DFT results

r2SCAN gives monoclinic Na2BiNbO6 [#14] a theoretical band gap of 1.64 eV. r²SCAN+rVV10 gives trigonal Y2O2Se [#164] a density of 5.59 g/cm³, an energy above competing phases of -96 meV/atom and a cohesive energy of 6.89 eV/atom.